Within HSE06 hybrid DFT, NaZr2TiF11 (C2/m) is found to have an electronic permittivity of 2.33, a refractive index of 1.53, a birefringence of 0.066, a reflectance below the gap of 0.043 and an electronic polarisability of 16.2 Å³ per formula unit.
Within HSE06 hybrid DFT, Sr2CoN2 (I4/mmm) is found to have an electronic permittivity of 5.73, a refractive index of 2.39, a birefringence of 0.229, a reflectance below the gap of 0.169 and an electronic polarisability of 13.6 Å³ per formula unit.